HSE run on LaBr2F [P6_3/mmc] finished: computed band-gap energy = 4.94 eV
r2SCAN+rVV10 run on Tl2Sn2S3 [C2/c] finished: volume = 27.3 Å³ per atom
r²SCAN run on W7In [P4/mmm], no spin finished: volume = 16.4 Å³ per atom
r²SCAN run on CaCo2B2 [P6222] finished: density = 5.02 g/cm3, E_hull (compound itself excluded from the hull) = 55 meV/atom, cohesive energy (E_coh) = 5.07 eV/atom, DOS at EF = 0.20 per eV per atom
GGA-PBE run on YSbO2S [P2/c] finished: magnetization M = 0.00 μ_B/atom
GGA-PBE run on Sc4CuIn3 [Im-3m] finished: magnetization M = 0.00 μ_B/atom
r²SCAN run on Ho2O3 [C2/m] (remark: 4f moments left out) finished: magnetization M = 0.00 μ_B/atom
r²SCAN run on Ba2ReO4 [I4/mmm] finished: volume = 15.6 Å³ per atom
G0W0@r2SCAN run on AgPa(BO3)2 [R-3], start: r²SCAN finished: min. Eg^dir (G0W0, r2SCAN start) = 5.61 eV, Eg,dir − Eg (G0W0 on r2SCAN) = 0.12 eV
r²SCAN run on Lu3Ni2PdIn3 [P-62m] finished: density = 10.27 g/cm3, cohesive energy (E_coh) = 4.35 eV/atom, DOS at EF = 0.68 per eV per atom
r²SCAN run on MgMoN2 [P6_3/mmc] finished: magnetization M = 0.00 μ_B/atom
HSE run on YVO3 [Pnma] finished: ΔEf = -3.28 eV/atom